{"formula": "LaScPd6", "sg": "P4/mmm, no. 123", "case": "neutral La vacancy (V_{La}), 32-atom cell, from the pure elements", "xc": "r2SCAN-L", "remark": "doubtful: it includes the strain energy of another functional's geometry", "formation energy E_f [eV]": 4.29}
{"formula": "Sn2PtS2Se4", "sg": "P3m1", "case": "neutral Se vacancy (site 3 of 4), 63-atom cell, from the pure elements", "xc": "HSE", "remark": "doubtful: it includes the strain energy of another functional's geometry", "formation energy E_f [eV]": 2.36}
{"formula": "Fe2Pt3", "sg": "Fdd2", "case": "neutral Pt vacancy (site 2 of 2), 30-atom cell, Pt-rich", "xc": "GGA-PBEsol", "formation energy E_f [eV]": 1.80}
{"formula": "Hf3GaN", "sg": "Cmcm, no. 63", "case": "neutral Hf vacancy (V_{Hf}) (15-fold site), 30-atom cell, from the pure elements", "xc": "GGA-PBEsol", "formation energy E_f [eV]": 3.40}
{"formula": "CoZnSb", "sg": "F-43m, no. 216", "case": "neutral Co vacancy (V_{Co}), 24-atom cell, from the pure elements", "xc": "MS-PBEl", "remark": "doubtful: it includes the strain energy of another functional's geometry", "formation energy E_f [eV]": 0.11}
{"formula": "Ba2YAg3Bi4", "sg": "P-4m2, no. 115", "case": "neutral antisite Bi on the Ag sublattice (Bi_{Ag}) (4-fold site), 30-atom cell, from the pure elements", "xc": "GGA-PBEsol", "formation energy E_f [eV]": -0.22}
{"formula": "Si5Ge3Sn2", "sg": "Imm2, no. 44", "case": "neutral interstitial Li (Li_{i}), 30-atom cell, from the pure elements", "xc": "GGA-PBEsol", "remark": "doubtful", "formation energy E_f [eV]": -0.07}
{"formula": "Pt2S2SeTe", "sg": "Cm", "case": "neutral Se vacancy (site 1 of 2), 36-atom cell, from the pure elements", "xc": "MACE-MPA-0 (machine-learned potential)", "remark": "doubtful: it includes the strain energy of another functional's geometry", "formation energy E_f [eV]": 1.43}